Simulation summary

| Compound | Space group | System | Theory | Calculated Eg^dir [eV] |
|---|---|---|---|---|
| BaAuSbTe3 | P21/m | (010) surface, 11.1 Å film | r2SCAN | 0.966 |